First-principles data

## bilayer of a-Al2O3 on top of a-InGa3Zn2O8, O atom (bonded to 1 H at 1.00 Å and 2 Al at 1.78 to 1.86 Å; bonded to the added H; 1.9 Å into the amorphous Al2O3 from the interface) at an O vacancy with added 2 H (charge +4; 0.4 Å into the amorphous Al2O3 from the interface) in a stack
PBEsol ΔSCF on HSE06 geometries results
remark: atoms' shifts narrowly missed their lab check; one small model of the interface; includes a wider rearrangement of the stack; an unsure alignment; the passivant doesn't stay bonded at the defect
core-level O 1s binding-energy shift (relative to the same atom without the defect): 2.11 eV
initial-state part of the O 1s shift (relative to the same atom without the defect): 1.64 eV
final-state (screening) part of the O 1s shift (relative to the same atom without the defect): 0.47 eV